| Crystal | Symmetry | Case | Functional | Result |
|---|---|---|---|---|
| Ca2O10Si2SnTi | P-1 | - | r²SCAN | shear elastic modulus 67 GPa; elastic modulus 172 GPa |
| Ag3Al5 | R3m | - | r²SCAN | volume per atom 16 Å^3/atom |
| HoMn2NP | Cmcm | - | r²SCAN | E_f -1.1 eV atom⁻¹ |
| AgF6Sn | P-1 | gap: G0W0, wavelength: 365, period: 100, width: 30, height: 150 | r²SCAN with the gap of VASP's G0W0 from r²SCAN, with independent particles | film RI at 365 nm 1.62; film extinction coefficient at 365 nm 0.00 |